First-principles data

| formula | symmetry | theory | bulk modulus [GPa] |
|---|---|---|---|
| tetragonal Sr2CuCrO3S | P4/nmm, #129 | r²SCAN | 104 |
| CuAuIn2S4 | Fmm2 | r²SCAN | 54 |
| monoclinic CuAl | Cm, #8 | r²SCAN | 128 |
| hexagonal CaNi4B | P6/mmm, #191 | r²SCAN | 151 |